Simulation summary

crystal & space group & system & method & remark & result \\
\hline
Si3N4 & P63/m & cleavage through a sheet of interstitial H in the (10-10) plane, β-Si3N4-type structure, 9.06 H per nm² or 2 per primitive cell of the plane, neutral cell, cut between atomic planes 1.24 Å apart, with Si outermost on both sides, with H in the crystal before cleaving & r2SCAN & - & Bader charge of H (the lower of its 2 distinct values) -0.70 e; Bader charge of H (the higher of its 2 distinct values) 0.43 e; shortest H-N distance 1.009 Å; expansion normal to the sheet 0.47 Å; shortest H-Si distance 1.436 Å \\
amorphous In-Ga-Zn-O (In:Ga:Zn = 3:1:2) & - & O atom (bonded to 3 In and 1 Zn; 3.77 Å from the defect) at an O vacancy (charge +2; the missing O was bonded to 4 In; nearest metals In at 2.0 Å, In at 2.3 Å, In at 2.4 Å, In at 2.4 Å and Ga at 3.3 Å) & LAK on r2SCAN geometries & such values missed their lab check; a learned potential made the glass; includes a lasting rearrangement of the glass & quadrupole coupling C_Q of ¹⁷O -2.09 MHz \\
single Li atom on freestanding pristine monolayer GaS & - & - & r2SCAN+rVV10 & not checked against measurements & barrier to pass through the sheet from where it lands 1.16 eV \\
As_Ta in TaSi2(10-12) (Si-terminated, site depth 3.3 Å) & - & - & BEEF-vdW on rescaled rev-vdW-DF2 geometries & the same calculation in rev-vdW-DF2 missed its lab check on pure metals; metastable, as a structure with a displaced host atom lies lower & substitution energy (As taken from gaseous AsH3 minus 3/2 H2, Ta returned to solid Ta) 3.39 eV \\
BeO (beryllium oxide) & P6_3mc & extrinsic (extra-plane) stacking fault on (0001), repeated every 50 Å & r2SCAN & not checked against measurements & calculated band gap narrowing 0.351 eV; valence band edge relative to the perfect crystal's 0.065 eV; conduction band edge relative to the perfect crystal's -0.285 eV \\
Si3Ge (P-4m2) with B on 12.5% of the Ge sites (1.5×10²¹ cm⁻³) & - & ordered alloy, periodic array of neutral dopants, at the undoped r2SCAN lattice, no spin-orbit coupling & TASK on r2SCAN geometries & the same calculation in HSE06 missed its lab check & optical effective mass of the holes 0.346 m_e; unscreened plasma energy 2.45 eV \\
amorphous In-Ga-Zn-O (In:Ga:Zn = 1:2:1) & - & In atom (neighbours O at 2.05, 2.15, 2.16, 2.17, 2.31 and 2.42 Å; nearest metal Zn at 3.13 Å; 4.06 Å from the defect) at an O vacancy (charge +1; the missing O was bonded to 3 Ga; nearest metals Ga at 1.8 Å, Ga at 1.8 Å, Ga at 2.4 Å, Ga at 3.3 Å and Zn at 3.4 Å) & HSE06 on r2SCAN geometries & not checked against measurements; a learned potential made the glass; this method's Ga and In couplings were 30 to 70% too small in two measured radicals; the isotropic part lacks core polarization; this form is never the stable one in HSE06 & isotropic ¹¹⁵In hyperfine coupling 18.7 MHz; principal ¹¹⁵In hyperfine value (smallest in size) 17.5 MHz; principal ¹¹⁵In hyperfine value (middle in size) 18.0 MHz; principal ¹¹⁵In hyperfine value (largest in size) 20.6 MHz \\
TiO2:Al (rutile, 2 Al_Ti + 1 V_O in 16 f.u.) & - & lowest arrangement found, (110) film clamped to the lattice of MoO2, space group P1, the ideal rutile cell's axes a ≤ b & LDA & not checked against measurements; the rutile cell can't hold a distortion that may lower it; functionals disagree on whether it's polar; for one orientation of the dopants; the cell is polar, so this may be a frozen ferroelectric's response; undoped rutile TiO2 comes out much too soft; includes local shifts around the defects & ionic polarization from formal charges 7.2 μC/cm² \\
amorphous In-Ga-Zn-O (In:Ga:Zn = 1:3:6) & - & O atom (bonded to 4 Zn; 3.74 Å from the defect) at an O vacancy holding two H (charge +2; as one H on metal and a hydroxyl; the missing O was bonded to 1 Ga and 3 Zn; nearest metals Ga at 1.7 Å, Zn at 2.0 Å, Zn at 2.1 Å, Zn at 2.4 Å and Ga at 3.3 Å) & r2SCAN & not checked against measurements; a learned potential made the glass; includes a lasting rearrangement of the glass; without the cell's charged background, about 0.2 eV higher per unit of positive charge; with the core hole its sign may differ & initial-state O 1s binding-energy shift (relative to its element's mean in the defect-free film) 0.57 eV; initial-state O 1s binding-energy shift (relative to the same atom without the defect) -0.11 eV \\
monoclinic HfO2 & P21/c & W on Hf's site, charge -1, spin 3/2, about C1 symmetry, nucleus: Hf with 7 O at 2.04 to 2.24 Å, 3.15 Å from the atom with the most spin & DD-PBE0 on HSE06 geometries & hardly checked against measurements for such a metal; the isotropic part lacks core polarization & isotropic ¹⁷⁷Hf hyperfine coupling a 7.58 MHz; axial ¹⁷⁷Hf hyperfine coupling b (A∥ = a + 2b) 0.17 MHz \\
gaseous ZnMe(OSiMe3) & - & name: methyl(trimethylsiloxo)zinc & B2GP-PLYP-D3(BJ)//ωB97X-D3(BJ) & not checked against measurements; the ion is at best metastable & adiabatic electron affinity -0.10 eV; anion vertical detachment energy 1.06 eV \\
monoclinic P21/c Hf0.5Zr0.5O2 with 6.25% cation-site Gd doping and 1.56% of O sites vacant for charge compensation & - & clamped to the polar phase's (001) plane at +1% biaxial strain, in its own lowest orientation, one quasi-random Hf15Zr15Gd2O63 cell & r2SCAN & not checked against measurements & mean static permittivity (at fixed strain) 19.3; static permittivity normal to the film (at fixed strain, with its long axis along the film's normal and its twofold axis in the film's plane) 16.5; mean optical permittivity 4.65; lowest principal static permittivity (at fixed strain) 16.2; middle principal static permittivity (at fixed strain) 20.7; highest principal static permittivity (at fixed strain) 21.2 \\
gaseous SiF2I & - & name: difluoroiodosilyl radical & CCSD(T)//ωB97X-D3(BJ) & - & adiabatic ionization energy 8.07 eV \\
elementary step *SiClN(C(CH3)(NCH(CH3)2))(CH(CH3)2) → *SiCl + *iPr-amd on the Si termination of CoSi2(111) & - & iPr-amd: N,N'-diisopropylacetamidinate & harmonic transition-state theory on RPBE//rev-vdW-DF2 & - & log10 of the forward rate constant in s⁻¹ (200 °C) -2.2; log10 of the forward rate constant in s⁻¹ (300 °C) 0.4; log10 of the forward rate constant in s⁻¹ (400 °C) 2.3; log10 of the backward rate constant in s⁻¹ (300 °C, per site at unit coverages) 2.1 \\
[InCl2(OH)(H2O)3] (solvent: water) & - & octahedral, singlet & B3LYP-D4/C-PCM with no outer waters & - & highest harmonic wavenumber 3814 cm-1 \\
TiN (titanium nitride) & Fm-3m & (5 -1 1)-oriented surface, unreconstructed, vicinal to (100), second lowest-energy edge termination in PBEsol at midway chemical potentials, whose least coordinated atom is Ti with 3 neighbours, with 0.5 fewer N atoms per period than the crystal and its terraces would have & LDA on rescaled PBEsol geometries & not checked against measurements & work function 3.51 eV \\
gaseous SnHF & - & name: fluorohydridotin & ωB97M-V//ωB97X-D3(BJ) & not checked against measurements & vertical ionization energy 9.54 eV; adiabatic ionization energy 9.37 eV; vertical electron affinity 1.03 eV; adiabatic electron affinity 1.13 eV; anion vertical detachment energy 1.17 eV \\
AlH3(ads) on Mo(110) & - & - & rev-vdW-DF2 & some starts fell apart, so it may be short-lived & zero-point energy change on adsorption 0.07 eV; net Bader charge on the adsorbate -0.21 e; work function change on adsorption (one adsorbate per 1.12 nm²) 0.15 eV; highest harmonic wavenumber of the adsorbate 1882 cm-1 \\
amorphous form of Ga2O3 & - & defect-free & HSE06 ΔSCF on r2SCAN geometries & such values missed their lab check; a learned potential made the glass & change in the mean binding-energy difference O 1s less Ga 2p (relative to crystalline β-Ga2O3, mean over 4 quenched samples) -0.10 eV; change in the mean binding-energy difference O 1s less Ga 2p (relative to crystalline β-Ga2O3, lowest of 4 quenched samples) -0.12 eV; change in the mean binding-energy difference O 1s less Ga 2p (relative to crystalline β-Ga2O3, highest of 4 quenched samples) -0.09 eV; scatter (1σ) of the change in the mean binding-energy difference O 1s less Ga 2p (over 4 quenched samples) 0.01 eV \\
the gas-phase dissociation GaCl(NMe2)⁺ → Ga(NMe2)⁺ + Cl & - & - & ωB97M-V//ωB97X-D3(BJ) & not checked against measurements & dissociation energy at 0 K 2.58 eV \\
gaseous VI3 & - & name: vanadium triiodide & ωB97M-V//ωB97X-D3(BJ) & not checked against measurements; unsure, as CCSD(T) disagrees; spin-contaminated & vertical ionization energy 8.89 eV \\
TiN(001)/a-HfO2/TiN(001) stack with 5.2 extra O atoms per nm² & - & N atom (bonded to 6 Ti at 2.08 to 2.33 Å; 3.0 Å from the defect's centre; 2.1 Å into the electrode from the electrode's outer plane) at O on N's site (4.3 Å into the electrode from the electrode's outer plane) in a stack & PBEsol ΔSCF on r2SCAN geometries & atoms' shifts narrowly missed their lab check; one small model of the interface; the stack has a lower, rebuilt form & core-level N 1s binding energy (from the Fermi level, calibrated to one measured line) 397.23 eV; core-level N 1s binding-energy shift (relative to the mean line inside the electrode without the defect) -0.27 eV; initial-state part of the N 1s shift (relative to the mean line inside the electrode without the defect) -0.22 eV; final-state (screening) part of the N 1s shift (relative to the mean line inside the electrode without the defect) -0.05 eV \\
cluster of 2 In atoms on the bare (0001) surface of α-Al2O3 & - & lowest form found, unreacted with the surface & r2SCAN+rVV10 & this method missed its lab check & binding energy per atom against isolated adatoms (positive if bound) 0.29 eV; energy to detach one atom as an isolated adatom 0.58 eV; binding energy per atom against free atoms (positive if bound) 2.08 eV \\
dissociation of adsorbed COH into CO* and H* on Si-terminated Mo5Si3(110) & - & - & harmonic transition-state theory on RPBE//rev-vdW-DF2 & - & log10 of the forward rate constant in s⁻¹ (200 °C) 2.8; log10 of the forward rate constant in s⁻¹ (300 °C) 4.6; log10 of the forward rate constant in s⁻¹ (400 °C) 5.8; log10 of the backward rate constant in s⁻¹ (300 °C, per site at unit coverages) -4.2 \\
aqueous half-reaction [Cu(C7H3NO4)(H2O)2] + e⁻ ⇌ [Cu(C7H3NO4)(H2O)]⁻ + H2O & - & ligand, in any protonation state: dipicolinate & PBE0-D3(BJ)/SMD//B3LYP-D4 with no outer waters and a literature proton hydration energy & the same calculation in ωB97M-V/SMD missed its lab check; the method's mean absolute error on like measurements is 0.38 V & standard reduction potential vs SHE -0.19 V \\
the reaction Mo(cyclo[CCHCHCHCHCH])* → Mo* + cyclo[CCHCHCHCHCH]* on Mo/N-terminated β-Mo2N(001) & - & - & RPBE//rev-vdW-DF2 & - & activation barrier from the adsorbed reactant 1.37 eV \\
H-passivated GaN(000-1) & - & reaction Mg(C5H5)2(g) + H* → MgC5H5* + C5H6(g) (exchange with a surface group; the molecule's C atom bonds to the surface group's H atom, and the rest of the molecule stays on the surface) at a surface N atom, H on three top atoms in four, 1.05 nm² cell & r2SCAN+rVV10 & not checked against measurements & adsorption energy before reaction (negative if bound) -0.86 eV; reaction energy (from the separated reactants to the separated products) 0.07 eV; reaction energy (from the separated reactants to the adsorbed products, before desorption) 0.36 eV \\
aqueous [PdCl3(OH)]²⁻ ion & - & square planar, singlet & B3LYP-D4/C-PCM with no outer waters & - & shortest bond length from Pd to Cl 2.364 Å; longest bond length from Pd to Cl 2.372 Å; bond length from Pd to hydroxide 2.024 Å \\
the reaction CH2N* → HCN* + H* on Si-terminated tetragonal MoSi2(112) & - & - & RPBE//rev-vdW-DF2 & not checked against measurements; the surface itself rearranges & reaction energy (each species adsorbed separately) 0.11 eV \\
reaction 8/3 WSi2(s) + W(CO)6(g) → 3 SiO2(s) + 7/3 SiC(s) + 11/3 WC(s) & - & - & r2SCAN+rVV10//rev-vdW-DF2 & this method missed its lab check, putting depositions too far uphill & electronic reaction energy -19.29 eV; reaction free energy with each gas at 1 bar (200 °C) -17.21 eV; reaction free energy with each gas at 1 bar (300 °C) -16.78 eV; reaction free energy with each gas at 1 bar (400 °C) -16.34 eV \\
gas-phase dissociation Al(OSiH3)⁺ → Al + SiH3O⁺ (rearranged) & - & - & ωB97M-V//ωB97X-D3(BJ) & not checked against measurements & dissociation energy at 0 K 3.10 eV \\
reaction Ru(chd)(CO)* → Ru(chd)* + CO* on Ru(10-11) & - & chd: 1,3-cyclohexadiene & RPBE//rev-vdW-DF2 & this method puts whole depositions too far uphill & reaction energy (each species adsorbed separately) -0.16 eV \\